First-principles data

When CTe2Y4 (space group C2/m, No. 12) is calculated with r2SCAN meta-GGA, the minimum nearest-neighbour distance is 2.444 Å.

When Cu2GeO3 (space group Cc, No. 9) is calculated with HSE06 hybrid DFT, the minimum nearest-neighbour distance is 1.722 Å.

We ran HSE06 hybrid DFT on Pb2PdCl6 (space group P21/c) and found that its minimum nearest-neighbour distance is 2.301 Å.

When Mg5Pt2 (space group C2/c, No. 15) is calculated with r2SCAN meta-GGA, the minimum nearest-neighbour distance is 2.659 Å.

When Nb2Te3 (space group P21/m) is calculated with r2SCAN meta-GGA, the minimum nearest-neighbour distance is 2.703 Å.

We ran r2SCAN meta-GGA on Au3In2Pd2 (space group C2/m, No. 12) and found that its minimum nearest-neighbour distance is 2.776 Å.

When CN2O3Ti6 (space group C2/m, No. 12) is calculated with r2SCAN meta-GGA, the minimum nearest-neighbour distance is 2.059 Å.

We ran HSE06 hybrid DFT on ClO2SbSr (space group P21/m, No. 11) and found that its minimum nearest-neighbour distance is 1.940 Å.

We ran DFT (PBEsol) on Al2Ga5Zn4 (space group C2/m, No. 12) and found that its minimum nearest-neighbour distance is 2.618 Å.

We ran DFT (PBEsol) on FeIr3Ru (space group C2/m, No. 12) and found that its minimum nearest-neighbour distance is 2.539 Å.

We ran HSE06 hybrid DFT on FLa2NSe (space group C2/m, No. 12) and found that its minimum nearest-neighbour distance is 2.335 Å.

When Pb2SeO4F2 (space group C2/c) is calculated with HSE06 hybrid DFT, the minimum nearest-neighbour distance is 1.633 Å.

We ran DFT (PBEsol) on sanguite (Cl3CuK) (remark: not the ground state) and found that its minimum nearest-neighbour distance is 2.240 Å.

When AuNiSn4 (space group P21/c, No. 14) is calculated with r2SCAN meta-GGA, the minimum nearest-neighbour distance is 2.496 Å.

When BiC4Y8 (space group C2/m, No. 12) is calculated with r2SCAN meta-GGA, the minimum nearest-neighbour distance is 2.448 Å.

We ran r2SCAN meta-GGA on Ag4Al3 (space group Cm) and found that its minimum nearest-neighbour distance is 2.732 Å.